First-principles data

compound, case, method, remark, "k_ion (Maxwellian electrons, kBT = 2 eV) [m³/s]", "k_ion (Maxwellian electrons, kBT = 3 eV) [m³/s]", "k_ion (Maxwellian electrons, kBT = 5 eV) [m³/s]", "k_ion (Maxwellian electrons, kBT = 10 eV) [m³/s]"
gaseous n-C3F7OCH3, name: heptafluoropropyl methyl ether, binary-encounter-Bethe (BEB) theory on Hartree-Fock orbitals with an ωB97M-V threshold, not checked against measurements, 3.2e-17, 4.7e-16, 5.6e-15, 4.9e-14
gaseous SiHI, name: iodosilylene, binary-encounter-Bethe (BEB) theory on Hartree-Fock orbitals with an ωB97M-V threshold, not checked against measurements, 6e-16, 4.1e-15, 2.2e-14, 9e-14